{"compound": "α-cristobalite SiO2(101) with 4.9 single silanols per nm²", "system": "Hf atom (in Cl2Hf; bonded to 2 Cl, and to 2 O of the surface) of the adsorbed product of the step O-H* + O-HfCl3* → (O)2HfCl2* + HCl (earlier: HfCl4 binds at O-H and loses Cl as HCl), coverage 0.61 per nm²", "method": "PBEsol ΔSCF on r2SCAN+rVV10 geometries", "remark": "not checked against measurements; the product may have lower forms; less sure for a transition metal in a compound", "Hf 4f7/2 XPS peak shift in binding energy, referenced to Hf with 4 bonded Cl neighbours in HfCl₄ vapour [eV]": -0.98}
{"compound": "clean monoclinic HfO₂(-111) slab", "system": "surface Hf atom (bonded to 6 O, and to N of the adsorbate; 0.8 Å below the adsorbate-free surface's top heavy atom; one of 2 alike) beside intact adsorbed HfCp(NMe2)3, coverage 0.76 per nm²", "method": "r2SCAN ΔSCF on r2SCAN+rVV10 geometries", "remark": "its lab check passed, but had no case like this; less sure for a transition metal in a compound", "hafnium 4f7/2 core-electron binding energy shift (ΔCEBE) from the same level in the substrate [eV]": -0.23, "initial-state part of BE(Hf 4f7/2) − BE(substrate Hf 4f7/2) [eV]": -0.23, "final-state term of ΔE_B(Hf 4f7/2) relative to the substrate peak [eV]": 0.00}
{"compound": "bare (001) surface of C54-TiSi₂", "system": "Hf atom (bonded to 4 N, and to 2 Si of the surface) of intact adsorbed Hf(NMe2)4, coverage 0.64 per nm²", "method": "RPBE ΔSCF on r2SCAN+rVV10 geometries", "remark": "not checked against measurements; the thin slab distorts; the surface is metastable, as it has a lower form; less sure for a transition metal in a compound", "core-level Hf 4f7/2 binding-energy shift (relative to Hf bonded to 4 N in gaseous Hf(NMe2)4, after adding the adsorbate-free surface's work function) [eV]": -1.05}